* pyrite-type MgSe2, Br_Se defect, on 1 of 16 sublattice sites: rSCAN total spin magnetic moment of the cell 1 Bohr magnetons, maximum local spin moment 0.454 Bohr magnetons
* SrMnTeO6 (space group P312), Kr_i^{0} defect, 27 atoms/cell: HSE maximum host-atom displacement 0.422 Å
* BaSrTiMnSe6 (space group P3m1): LAK ΔEf -1.37 eV atom⁻¹
* Nb6Mo5Rh (space group C2/m), neutral Mo vacancy (site 3 of 3), 24-atom cell, from the pure elements: PET-OMAD-S (machine-learned potential) formation enthalpy 2.23 eV
* LaAlWO6 (space group P312), (11-20) face, 10.1-Å-thick slab: HSE ionization potential (IP) 8.03 eV
* Ag8PdZnAl2 (space group I4mm), widely separated impurity pair: PET-OMAD-S (machine-learned potential) binding energy Eb of the defect pair (negative for attraction) 0.227 eV
* Ru2Ni3Al2Si3 (space group Amm2): GGA-PBEsol density of states N(E) averaged over approximately EF ± 0.4 eV 0.315 states/eV per atom, GH 70.38 GPa, VRH Young's modulus 190.5 GPa, maximum zone-centre vibrational frequency of the computational cell 415.6 cm-1, Poisson's ratio (Voigt–Reuss–Hill average) 0.353, isotropic aggregate VP 6.526 km/s
* TaC (space group P63/mmc): GGA-PBEsol density of states N(E) averaged over approximately EF ± 0.4 eV 0.432 states/eV per atom
* ZnAlPS, (11-20) film, about 13 Å thick (on the ordered crystal's own axes), with Sb for the outermost P: TASK ionization potential (IP) 5.77 eV
* CaAlSiH (space group P3m1), (11-20) surface, 4.1 Å film: DFT-LDA ionization potential (IP) 4.18 eV
* ordered Cd0.75Hg0.25S0.5Te0.5 (space group P3m1), (11-20) face, 6.5-Å-thick slab: PET-MAD-S 1.6+D3(BJ) (machine-learned potential) γ_surf 0.36 J m⁻²
* Au5Ag4Zn4 (space group P-1), Au_Ag^{0} defect, 26-atom supercell, elemental reference states: DFT-LDA (remark: doubtful: it includes the strain energy of another functional's geometry) formation enthalpy -0.18 eV
* monoclinic InNbO4, (001) face, 5.1-Å-thick slab: HSE ionization potential (IP) 8.01 eV
* MnCoGe (space group Pnma), (010) surface, 3.7 Å film: HSEsol theoretical bandgap energy 0.00 eV
* Pt9Pd2Sb (space group P4/mmm), neutral Pd-on-Pt antisite (site 4 of 4), 24-atom cell, from the pure elements: BEEF-vdW (remark: doubtful: it includes the strain energy of another functional's geometry) formation enthalpy -0.23 eV
* La3B2N4 (space group Immm): N12 (remark: doubtful: it includes the strain energy of another functional's geometry) ΔEf -1.28 eV atom⁻¹